Calculated properties

1. isolated neutral Ti–Co diatomic system, lowest electronic state found, relative to the separate atoms: scalar-relativistic ωB97M-V (remark: not checked against measurements) pair potential V(r) at r = 1.1 Å 30.21 eV, pair potential V(r) at r = 1.2 Å 16.22 eV, pair potential V(r) at r = 1.3 Å 8.106 eV, pair potential V(r) at r = 1.4 Å 3.649 eV, pair potential V(r) at r = 1.5 Å 1.347 eV, pair potential V(r) at r = 1.6 Å 0.298 eV
2. an isolated pair of neutral Ag and In atoms, lowest electronic state found, relative to the separate atoms: scalar-relativistic PBE0 (remark: not checked against measurements) pair potential V(r) at r = 0.35 Å 8829.0 eV, pair potential V(r) at r = 0.4 Å 6089.1 eV, pair potential V(r) at r = 0.45 Å 4398.5 eV, pair potential V(r) at r = 0.5 Å 3275.8 eV, pair potential V(r) at r = 0.6 Å 1867.8 eV, pair potential V(r) at r = 0.7 Å 1069.1 eV
3. isolated neutral He–Ar diatomic system, lowest electronic state found, relative to the separate atoms: scalar-relativistic CCSD(T) (remark: the same calculation in r2SCAN missed its lab check on noble gases' repulsion below 80 eV) pair potential V(r) at r = 2 Å 0.610 eV, pair potential V(r) at r = 2.2 Å 0.274 eV, pair potential V(r) at r = 2.4 Å 0.118 eV, pair potential V(r) at r = 2.6 Å 0.047 eV, pair potential V(r) at r = 2.8 Å 0.016 eV
4. isolated neutral Na–Si diatomic system, lowest electronic state found, relative to the separate atoms: scalar-relativistic r²SCAN (remark: not checked against measurements) pair potential V(r) at r = 0.1 Å 11449.4 eV, pair potential V(r) at r = 0.125 Å 8041.1 eV, pair potential V(r) at r = 0.15 Å 5941.8 eV, pair potential V(r) at r = 0.2 Å 3533.3 eV, pair potential V(r) at r = 0.25 Å 2233.6 eV, pair potential V(r) at r = 0.3 Å 1479.0 eV
5. isolated neutral La–W diatomic system, lowest electronic state found, relative to the separate atoms: scalar-relativistic ωB97M-V (remark: not checked against measurements) pair potential V(r) at r = 0.9 Å 493.4 eV, pair potential V(r) at r = 1 Å 307.9 eV
6. isolated neutral La–Au diatomic system, lowest electronic state found, relative to the separate atoms: scalar-relativistic PBE0 (remark: not checked against measurements) pair potential V(r) at r = 1.5 Å 34.28 eV, pair potential V(r) at r = 1.6 Å 21.42 eV, pair potential V(r) at r = 1.8 Å 7.605 eV, pair potential V(r) at r = 2 Å 1.443 eV, pair potential V(r) at r = 2.2 Å -1.279 eV, pair potential V(r) at r = 2.4 Å -2.562 eV
7. an isolated pair of neutral Si and Pb atoms, lowest electronic state found, relative to the separate atoms: scalar-relativistic CCSD(T) (remark: not checked against measurements; lacks spin-orbit coupling, which matters here) pair potential V(r) at r = 1 Å 139.1 eV, pair potential V(r) at r = 1.1 Å 89.16 eV, pair potential V(r) at r = 1.2 Å 58.07 eV, pair potential V(r) at r = 1.3 Å 38.07 eV, pair potential V(r) at r = 1.4 Å 24.84 eV, pair potential V(r) at r = 1.5 Å 15.90 eV
8. isolated neutral Ge–Pb diatomic system, lowest electronic state found, relative to the separate atoms: scalar-relativistic r²SCAN (remark: not checked against measurements) pair potential V(r) at r = 0.8 Å 579.1 eV, pair potential V(r) at r = 0.9 Å 354.8 eV, pair potential V(r) at r = 1 Å 218.5 eV
9. an isolated pair of neutral C and F atoms, lowest electronic state found, relative to the separate atoms: scalar-relativistic PBE0 (remark: not checked against measurements) pair potential V(r) at r = 0.6 Å 72.88 eV, pair potential V(r) at r = 0.7 Å 33.74 eV, pair potential V(r) at r = 0.8 Å 13.40 eV, pair potential V(r) at r = 0.9 Å 2.843 eV, pair potential V(r) at r = 1 Å -2.415 eV, pair potential V(r) at r = 1.1 Å -4.818 eV
10. an isolated pair of neutral Mg and Tc atoms, lowest electronic state found, relative to the separate atoms: scalar-relativistic MP2 (remark: not checked against measurements) pair potential V(r) at r = 1.4 Å 18.09 eV, pair potential V(r) at r = 1.5 Å 11.94 eV, pair potential V(r) at r = 1.6 Å 7.894 eV, pair potential V(r) at r = 1.8 Å 3.356 eV, pair potential V(r) at r = 2 Å 1.887 eV, pair potential V(r) at r = 2.2 Å 0.758 eV
11. isolated neutral V–Rb diatomic system, lowest electronic state found, relative to the separate atoms: scalar-relativistic LDA (remark: not checked against measurements) pair potential V(r) at r = 1.2 Å 52.17 eV, pair potential V(r) at r = 1.3 Å 34.22 eV, pair potential V(r) at r = 1.4 Å 22.39 eV, pair potential V(r) at r = 1.5 Å 14.50 eV, pair potential V(r) at r = 1.6 Å 9.229 eV, pair potential V(r) at r = 1.8 Å 3.482 eV
12. isolated neutral Ti–Mo diatomic system, lowest electronic state found, relative to the separate atoms: scalar-relativistic MP2 (remark: not checked against measurements) pair potential V(r) at r = 0.35 Å 4305.4 eV, pair potential V(r) at r = 0.4 Å 2982.1 eV, pair potential V(r) at r = 0.45 Å 2140.3 eV, pair potential V(r) at r = 0.5 Å 1572.8 eV, pair potential V(r) at r = 0.6 Å 895.0 eV, pair potential V(r) at r = 0.7 Å 523.0 eV
13. an isolated pair of neutral Xe and Cs atoms, lowest electronic state found, relative to the separate atoms: scalar-relativistic CCSD(T) (remark: not checked against measurements) pair potential V(r) at r = 1.5 Å 73.26 eV, pair potential V(r) at r = 1.6 Å 55.45 eV, pair potential V(r) at r = 1.8 Å 31.41 eV, pair potential V(r) at r = 2 Å 17.76 eV, pair potential V(r) at r = 2.2 Å 10.09 eV, pair potential V(r) at r = 2.4 Å 5.705 eV
14. an isolated pair of neutral Li and Os atoms, lowest electronic state found, relative to the separate atoms: scalar-relativistic LDA (remark: not checked against measurements) pair potential V(r) at r = 0.4 Å 707.4 eV, pair potential V(r) at r = 0.45 Å 505.6 eV, pair potential V(r) at r = 0.5 Å 367.8 eV, pair potential V(r) at r = 0.6 Å 204.4 eV
15. isolated neutral Pd–W diatomic system, lowest electronic state found, relative to the separate atoms: scalar-relativistic ωB97M-V (remark: not checked against measurements) pair potential V(r) at r = 0.9 Å 393.9 eV, pair potential V(r) at r = 1 Å 237.1 eV
16. isolated neutral Sb–Au diatomic system, lowest electronic state found, relative to the separate atoms: scalar-relativistic Hartree-Fock (remark: not checked against measurements) pair potential V(r) at r = 0.4 Å 8703.1 eV, pair potential V(r) at r = 0.45 Å 6073.5 eV, pair potential V(r) at r = 0.5 Å 4391.7 eV, pair potential V(r) at r = 0.6 Å 2466.6 eV, pair potential V(r) at r = 0.7 Å 1430.9 eV, pair potential V(r) at r = 0.8 Å 853.2 eV